Calculated properties

ScGa2AlO6 (space group R3), neutral Al-on-Sc antisite, 40-atom cell, from the pure elements
functional: DFT (PBE)
energy of formation: 1.30 eV

rhombohedral NaNCO (space group #160), (11-20) surface plane, 3.5 Å slab
functional: DFT-LDA
mean NN distance: 1.443 Å
separation of the film's two opposite outermost atomic planes: 1.862 Å
minimum nearest-neighbour distance: 1.183 Å

monoclinic Ag₂As₂S₃Se₃ (space group #8)
functional: DFT (PBEsol)
formation energy per atom: 0.02 eV per atom

tetragonal LaSi₂TaO₈ (space group #119)
functional: MACE-MPA-0 (machine-learned potential)
C44: 54.83 GPa
Hill-averaged Poisson ratio: 0.329
longitudinal sound speed in the polycrystalline material: 6.857 km s⁻¹
speed of sound (shear waves, polycrystal): 3.458 km s⁻¹
Debye temperature (elastic): 502.8 K

GeSe2 (space group I-42d), P substituting for Se, 1 in 16
functional: DFT (PBE)
substitution energy: 1.50 eV

monoclinic Ge₃Si₅C₄ (space group #6)
functional: DFT (PBEsol)
DOS near EF (about ±0.4 eV): 0.177 states/eV per atom

monoclinic Ga₄TeSeS₂ (space group #8), freestanding sheet, 2-layer
functional: HSE06@PBE
theoretical lowest direct band-gap energy E_dir: 1.776 eV

monoclinic Ga₆AsSb₅ (space group #8)
functional: r2SCAN meta-GGA
cell length a: 18.61 Å
unit-cell parameter b: 4.291 Å
cell length c: 8.582 Å
theoretical density: 5.488 g cm⁻³
mean NN distance: 2.589 Å
interaxial angle β in the conventional cell: 103.3 degrees